First-principles data

## RbTiP₂O₇ (space group P2₁/c, monoclinic)
r²SCAN+U results
elastic constant (C11): 80.4 GPa
elastic constant (C12): 33.2 GPa
elastic constant (C13): 29.6 GPa
elastic constant (C22): 103 GPa
elastic constant (C23): 27.8 GPa
elastic constant (C33): 144 GPa

## BaCu₂(PO₄)₂ (space group P1̄, triclinic)
DFT-r2SCAN results
elastic constant (C45): -0.1 GPa
elastic constant (C46): 6.3 GPa
elastic constant (C56): -2.3 GPa

## magnesium nickel cobalt oxide (MgNi₄CoO₈) (space group P1̄, triclinic)
r²SCAN+U results
elastic constant (C45): 1.4 GPa
elastic constant (C46): 0.1 GPa
elastic constant (C56): -2.6 GPa

## KGeTe3 (space group P-1)
r²SCAN+rVV10 results
elastic constant (C24): 0.5 GPa
elastic constant (C25): -4.6 GPa
elastic constant (C26): -3.1 GPa
elastic constant (C34): -6.7 GPa
elastic constant (C35): 0.5 GPa
elastic constant (C36): 2.7 GPa

## ErGa (space group Cmcm)
DFT-r2SCAN results
elastic constant (C44): 48.9 GPa
elastic constant (C55): 78.5 GPa
elastic constant (C66): 46.4 GPa

## KPrP₄O₁₂ (space group P2₁, monoclinic)
DFT-r2SCAN results
elastic constant (C44): 28.6 GPa
elastic constant (C55): 50.5 GPa
elastic constant (C66): 40.3 GPa
elastic constant (C15): -6.9 GPa
elastic constant (C25): -10.1 GPa
elastic constant (C35): -0.3 GPa

## Y₂HfIr₃ intermetallic (space group P4/mmm, tetragonal)
DFT-r2SCAN results
elastic constant (C11): 214 GPa
elastic constant (C12): 116 GPa
elastic constant (C13): 132 GPa
elastic constant (C33): 241 GPa
elastic constant (C44): 60.7 GPa
elastic constant (C66): 59.4 GPa

## BaPd2Ag3 (space group P6/mmm)
DFT-r2SCAN results
elastic constant (C11): 113 GPa
elastic constant (C12): 59.3 GPa
elastic constant (C13): 62.8 GPa
elastic constant (C33): 154 GPa
elastic constant (C44): 38.0 GPa

## barium copper ruthenium oxide (BaCuRuO₅) (space group P1̄, triclinic)
DFT-r2SCAN results
elastic constant (C24): 18.7 GPa
elastic constant (C25): 22.4 GPa
elastic constant (C26): -24.8 GPa
elastic constant (C34): -41.5 GPa
elastic constant (C35): 0.7 GPa
elastic constant (C36): -5.3 GPa

## Y₂TiAl₃ intermetallic (space group R3̄m, rhombohedral)
DFT-r2SCAN results
elastic constant (C11): 162 GPa
elastic constant (C12): 36.8 GPa
elastic constant (C13): 41.6 GPa
elastic constant (C33): 176 GPa
elastic constant (C44): 64.0 GPa
elastic constant (C14): 5.8 GPa

## Fe₂Ga₉ intermetallic (space group P2₁/c, monoclinic)
DFT-r2SCAN results
elastic constant (C11): 137 GPa
elastic constant (C12): 60.7 GPa
elastic constant (C13): 24.9 GPa
elastic constant (C22): 124 GPa
elastic constant (C23): 70.0 GPa
elastic constant (C33): 163 GPa

## AlAsO₄ (aluminum arsenate) (space group C222₁, orthorhombic)
DFT-r2SCAN results
elastic constant (C11): 35.9 GPa
elastic constant (C12): 8.7 GPa
elastic constant (C13): 1.8 GPa
elastic constant (C22): 37.3 GPa
elastic constant (C23): 2.5 GPa
elastic constant (C33): 36.6 GPa

## Ta₃Nb₂W₄ intermetallic (space group C2/m, monoclinic)
DFT-r2SCAN results
elastic constant (C46): -1.2 GPa

## Sm₂CuAs₃O (space group Pnma, orthorhombic)
DFT-r2SCAN results
elastic constant (C11): 155 GPa
elastic constant (C12): 54.7 GPa
elastic constant (C13): 54.1 GPa
elastic constant (C22): 174 GPa
elastic constant (C23): 59.1 GPa
elastic constant (C33): 157 GPa

## SrAu3Ga (space group P63/mmc)
DFT-r2SCAN results
elastic constant (C11): 112 GPa
elastic constant (C12): 79.2 GPa
elastic constant (C13): 55.1 GPa
elastic constant (C33): 95.5 GPa
elastic constant (C44): 18.4 GPa

## potassium silver sulfide (KAgS) (space group Pnma, orthorhombic)
r²SCAN+rVV10 results
elastic constant (C44): 10.9 GPa
elastic constant (C55): 7.0 GPa
elastic constant (C66): 5.1 GPa